Simulation summary

Task: estimate the r²SCAN result for B_Si at the coincidence-site-lattice interface between Si-terminated NiSi2(111) and O-terminated α-quartz SiO2(0001) (substituting on the most open Si site, one solute atom per 0.88 nm², matched at 7:4 surface cells, rotated by 19.1°, SiO2 strained by 2.4% and 2.4%) (remark: not checked against measurements; an idealized interface, with no sites tried inside the SiO2; the partner has distorted).
Answer: impurity segregation energy with respect to a substitutional lattice site in bulk NiSi2 (negative if bound) -0.05 eV